Computed values

LC-ωPBE-D3(BJ)/SMD//B3LYP-D4 gives silicon–carbon bond rupture by OH⁻ together with N(CH3)4⁺ in water for the Si(OSiH3)(OH)2–CH3 cluster representing a low-k organosilicate (3 additional explicit water molecules, 1 M preassociated etchant, associative pathway) (remark: this method missed its lab check; the change with temperature is unreliable; B3LYP-D4 and ωB97M-V disagree, so the saddle may be misplaced) a log₁₀(k_TST/s⁻¹) per bond (80 °C, [preassociated etchant] = 1 M) of -8.4.
r2SCAN-D4/SMD//B3LYP-D4 gives H3O⁺-assisted scission of the Hf–O bond of Hf(OH)3–OAl(OH)2(H2O), a cluster model of doped or mixed HfO2, by HF in aqueous solution (extra explicit H2O: 3, etchant: 1 mol/L, preassociated, pathway: metal binds incoming ligand first) (remark: this method missed its lab check; the change with temperature is unreliable; the metal has fewer neighbors than in many solids, so may react far more easily than its film; the metal may hold too few waters; ωB97M-V's barriers on metals are below measured ones; forms with a further bridge, which can be much lower, were left out) a log₁₀(k_TST/s⁻¹) per bond (80 °C, [preassociated etchant] = 1 M) of 5.6.
PBE0-D3(BJ)/SMD//B3LYP-D4 gives the aqueous cleavage of the Si-N bond of Si(NH2)F2-NHSiH3 (a cluster model of silicon nitride) by H2PO4⁻ (3 further explicit waters, etchant at 1 mol/L, associative path) (remark: this method missed its lab check; the change with temperature is unreliable; probably overstates the barrier, as another protonated group would leave first; ωB97M-V's Si-N barriers are far below those from measured etch rates) a base-10 logarithm of the per-bond Eyring rate in s⁻¹ at 80 °C and an etchant concentration of 1 mol L⁻¹ of 6.2 and a base-10 logarithm of the per-bond Eyring rate in s⁻¹ at 160 °C and an etchant concentration of 1 mol L⁻¹ of 5.9.
DLPNO-CCSD(T)/CBS//B3LYP-D4 plus ωB97M-V/SMD solvation predicts that the cleavage of the Si–O bond by aqueous OH⁻ in the SiF3-OSi(OH)3 cluster model of SiO2 (2 additional explicit water molecules, 1 M etchant, associative mechanism) (remark: this method missed its lab check; the change with temperature is unreliable) has a base-10 logarithm of the per-bond Eyring rate in s⁻¹ at 80 °C and an etchant concentration of 1 mol L⁻¹ of -0.3.
r2SCAN-D4/SMD//B3LYP-D4 predicts that the cleavage of the Si–O bond in the cluster model Si(NH2)(OH)2–OSiH3 of silicon oxynitride by OH⁻ and N(CH3)4⁺ in water (3 additional explicit water molecules, 1 M preassociated etchant, associative pathway) (remark: this method missed its lab check; the change with temperature is unreliable) has a log₁₀(k_TST/s⁻¹) per bond (80 °C, [preassociated etchant] = 1 M) of 4.8.
ωB97M-V/C-PCM//B3LYP-D4 gives the reaction of the SiGe model cluster Si(GeH3)2(OH)-GeH3 with OH⁻ and N(CH3)4⁺ in water that breaks the Si–Ge bond (3 additional explicit water molecules, 1 M preassociated etchant, associative pathway) (remark: this method missed its lab check; the change with temperature is unreliable; ωB97M-V's barriers for Ge and SiGe are far above those from measured etch rates) a log₁₀(k_TST/s⁻¹) per bond (80 °C, [preassociated etchant] = 1 M) of 6.1.
PBE0-D3(BJ)/SMD//B3LYP-D4 predicts that the aqueous Si–Ge oxidation reaction between H2SO5 and the Si(GeH3)3–GeH3 molecular cluster model of SiGe (one-step oxidation mechanism, with 3 additional explicit waters, etchant as a preformed complex at 1 M) (remark: this method missed its lab check; the change with temperature is unreliable; ωB97M-V's barriers for Ge and SiGe are far above those from measured etch rates) has a log₁₀(k_TST/s⁻¹) per bond (80 °C, [preassociated etchant] = 1 M) of -6.1 and a log₁₀(k_TST/s⁻¹) per bond (130 °C, [preassociated etchant] = 1 M) of -4.9.
PBE0-D3(BJ)/SMD//B3LYP-D4 predicts that the attack of aqueous F⁻, accompanied by NH4⁺, on SiCN (modeled by the Si(CH3)3-NHSiH3 cluster) with rupture of the Si–N bond (3 additional explicit water molecules, 1 M preassociated etchant, associative pathway) (remark: this method missed its lab check; the change with temperature is unreliable; ωB97M-V's Si-N barriers are far below those from measured etch rates) has a log₁₀(k_TST/s⁻¹) per bond (80 °C, [preassociated etchant] = 1 M) of 0.2.
ωB97M-V/C-PCM//B3LYP-D4 gives the reaction Si(OH)3-SiH2F + OH⁻ (Si-Si cleavage, aqueous, Si cluster model) (3 additional explicit water molecules, 1 M etchant, associative mechanism) (remark: this method missed its lab check; the change with temperature is unreliable) a base-10 logarithm of the per-bond Eyring rate in s⁻¹ at 80 °C and an etchant concentration of 1 mol L⁻¹ of 5.7.
DLPNO-CCSD(T)/CBS//B3LYP-D4 plus ωB97M-V/SMD solvation predicts that Si(NH2)(OH)2-NH2 + HO2⁻ (O-O intact) in aqueous solution, Si-N bond cleavage (silicon nitride cluster model) (3 additional explicit water molecules, 1 M etchant, associative mechanism) (remark: this method missed its lab check; the change with temperature is unreliable; ωB97M-V's Si-N barriers are far below those from measured etch rates) has a base-10 logarithm of the per-bond Eyring rate in s⁻¹ at 80 °C and an etchant concentration of 1 mol L⁻¹ of 6.3.
ωB97M-V/C-PCM//B3LYP-D4 gives the aqueous oxidation of the Si-H bond of Si-H on the dimer of a nine-atom cage cut from Si(100) and capped with H (a cluster model of silicon) by H2O2 with NH3 (3 extra explicit H2O, preassociated etchant at 1 mol/L, multistep oxidation) (remark: this method missed its lab check; the change with temperature is unreliable; probably too high, as this functional overestimates saddles with a long O-O bond) a log₁₀(k_TST/s⁻¹) per bond (80 °C, [preassociated etchant] = 1 M) of -6.9.
r2SCAN-D4/SMD//B3LYP-D4 predicts that Ti–N bond cleavage in Ti(OH)3-NH2 (a cluster model of an oxidized titanium nitride surface) by H3PO4 in aqueous solution (1 M etchant, 3 more waters treated explicitly, bond from the metal to the incoming group forms first) (remark: this method missed its lab check; the change with temperature is unreliable; the metal has fewer neighbors than in many solids, so may react far more easily than its film; the metal may hold too few waters; ωB97M-V's barriers on metals are below measured ones) has a base-10 logarithm of the per-bond Eyring rate in s⁻¹ at 80 °C and an etchant concentration of 1 mol L⁻¹ of 6.2 and a base-10 logarithm of the per-bond Eyring rate in s⁻¹ at 160 °C and an etchant concentration of 1 mol L⁻¹ of 7.6.
LC-ωPBE-D3(BJ)/SMD//B3LYP-D4 gives cleavage of the Si-Si linkage in the Si cluster model SiH3-SiH3 by aqueous F⁻ (2 additional explicit water molecules, 1 M etchant, associative mechanism) (remark: this method missed its lab check; the change with temperature is unreliable; rough, as its top isn't a saddle) a base-10 logarithm of the per-bond Eyring rate in s⁻¹ at 80 °C and an etchant concentration of 1 mol L⁻¹ of -2.6.
r2SCAN-D4/SMD//B3LYP-D4 predicts that the aqueous cleavage of the Si-O bond of Si(OH)F2-OSiH3 (a cluster model of SiO2) by F⁻ (4 further explicit waters, etchant at 1 mol/L, associative path) (remark: this method missed its lab check; the change with temperature is unreliable) has a base-10 logarithm of the per-bond Eyring rate in s⁻¹ at 80 °C and an etchant concentration of 1 mol L⁻¹ of 4.7.
PBE0-D3(BJ)/SMD//B3LYP-D4 predicts that NH3-assisted hydrolysis of the Si–N bond in the silicon oxynitride cluster model Si(OSiH3)(NH2)2-NHSiH3 in aqueous solution (3 additional explicit water molecules, 1 M etchant, associative mechanism) (remark: this method missed its lab check; the change with temperature is unreliable; probably overstates the barrier, as another protonated group would leave first; ωB97M-V's Si-N barriers are far below those from measured etch rates) has a base-10 logarithm of the per-bond Eyring rate in s⁻¹ at 80 °C and an etchant concentration of 1 mol L⁻¹ of 4.0.
PBE0-D3(BJ)/SMD//B3LYP-D4 predicts that the aqueous cleavage of the Si-Ge bond of Si(OH)2F-GeH3 (a cluster model of SiGe) by water (3 further explicit waters, in pure water, associative path) (remark: this method missed its lab check; the change with temperature is unreliable; ωB97M-V's barriers for Ge and SiGe are far above those from measured etch rates) has a log10 of the pseudo-first-order Eyring rate constant per bond in s⁻¹ at 80 °C in pure water of 1.3 and a log10 of the pseudo-first-order Eyring rate constant per bond in s⁻¹ at 160 °C in pure water of 1.8.
ωB97M-V/C-PCM//B3LYP-D4 predicts that the aqueous oxidation of the Si-Si bond of Si(OH)3-Si(OH)3 (a cluster model of silicon) by HO2⁻ (3 further explicit waters, etchant at 1 mol/L, multistep oxidation) (remark: this method missed its lab check; the change with temperature is unreliable) has a base-10 logarithm of the per-bond Eyring rate in s⁻¹ at 80 °C and an etchant concentration of 1 mol L⁻¹ of 9.6.
ωB97M-V/C-PCM//B3LYP-D4 predicts that the aqueous cleavage of the Hf-O bond of HfF3-OSi(OH)3 (a cluster model of a silicate of Hf) by acid hydrolysis with H3O⁺ (3 further explicit waters, etchant at 1 mol/L, hydrolysis) (remark: this method missed its lab check; the change with temperature is unreliable; B3LYP-D4 and ωB97M-V disagree, so the saddle may be misplaced; the metal has fewer neighbors than in many solids, so may react far more easily than its film; the metal may hold too few waters; ωB97M-V's barriers on metals are below measured ones; forms with a further bridge, which can be much lower, were left out) has a base-10 logarithm of the per-bond Eyring rate in s⁻¹ at 80 °C and an etchant concentration of 1 mol L⁻¹ of 12.9 and a base-10 logarithm of the per-bond Eyring rate in s⁻¹ at 160 °C and an etchant concentration of 1 mol L⁻¹ of 13.0.
LC-ωPBE-D3(BJ)/SMD//B3LYP-D4 predicts that the aqueous cleavage of the Si-N bond of Si(OH)2F-NHSiH3 (a cluster model of silicon nitride) by H2F3⁻ (3 further explicit waters, etchant at 1 mol/L, associative path) (remark: this method missed its lab check; the change with temperature is unreliable; ωB97M-V's Si-N barriers are far below those from measured etch rates) has a base-10 logarithm of the per-bond Eyring rate in s⁻¹ at 80 °C and an etchant concentration of 1 mol L⁻¹ of 3.7.
r2SCAN-D4/SMD//B3LYP-D4 predicts that the Si(OH)3-SiH(SiH3)2 + CH3CO3H reaction (aqueous Si-Si oxidation, cluster model of Si) (stepwise oxidation mechanism, 3 additional explicit waters, etchant concentration 1 mol/L) (remark: this method missed its lab check; the change with temperature is unreliable) has a base-10 logarithm of the per-bond Eyring rate in s⁻¹ at 80 °C and an etchant concentration of 1 mol L⁻¹ of 2.4.
LC-ωPBE-D3(BJ)/SMD//B3LYP-D4 predicts that the aqueous cleavage of the P-O bond of PO(OH)2-OPO(OH)2 (a cluster model of phosphosilicate glass) by F⁻ (3 additional explicit water molecules, 1 M etchant, associative mechanism) (remark: this method missed its lab check; the change with temperature is unreliable) has a base-10 logarithm of the per-bond Eyring rate in s⁻¹ at 80 °C and an etchant concentration of 1 mol L⁻¹ of -1.0.
ωB97M-V/C-PCM//B3LYP-D4 predicts that the aqueous cleavage of the Ge-Ge bond of GeH3-GeH3 (a cluster model of germanium) by OH⁻ with N(CH3)4⁺ (with 3 extra waters treated explicitly, 1 mol L⁻¹ preassembled etchant, direct pathway involving no adduct) (remark: this method missed its lab check; the change with temperature is unreliable; a structure keeps a stray imaginary mode; ωB97M-V's barriers for Ge and SiGe are far above those from measured etch rates) has a log₁₀(k_TST/s⁻¹) per bond (80 °C, [preassociated etchant] = 1 M) of -1.8.
LC-ωPBE-D3(BJ)/SMD//B3LYP-D4 gives the cleavage of the Si–Ge bond by aqueous HF2⁻ in the Si(GeH3)(OH)2-GeH3 cluster model of SiGe (1 further explicit water, etchant at 1 mol/L, associative path) (remark: this method missed its lab check; the change with temperature is unreliable; with so few waters the barrier may be far off; ωB97M-V's barriers for Ge and SiGe are far above those from measured etch rates) a base-10 logarithm of the per-bond Eyring rate in s⁻¹ at 80 °C and an etchant concentration of 1 mol L⁻¹ of 1.9.
LC-ωPBE-D3(BJ)/SMD//B3LYP-D4 predicts that the aqueous cleavage of the Si-O bond of Si(CH3)(OH)2-OSiH3 (a cluster model of a low-k organosilicate) by OH⁻ (2 further explicit waters, etchant at 1 mol/L, associative path) (remark: this method missed its lab check; the change with temperature is unreliable) has a base-10 logarithm of the per-bond Eyring rate in s⁻¹ at 80 °C and an etchant concentration of 1 mol L⁻¹ of 4.0.